DFT results

r²SCAN run on PdGe₆₄ (space group R3̄m), interstitial F atom finished: interstitial fluorine binding energy = 2.01 eV, partial atomic volume of a single added F atom = 10.8 Å3, change in total magnetic moment of the cell on adding one F atom = 0.00 μ_B
r²SCAN run on orthorhombic Co₂Si, interstitial F atom finished: interstitial fluorine binding energy = -1.10 eV, partial atomic volume of a single added F atom = 16.1 Å3, change in total magnetic moment of the cell on adding one F atom = 1.83 μ_B
r²SCAN run on Y₃IrO (space group Cmcm), interstitial F atom finished: interstitial fluorine binding energy = 5.11 eV, partial atomic volume of a single added F atom = 8.5 Å3, change in total magnetic moment of the cell on adding one F atom = 0.00 μ_B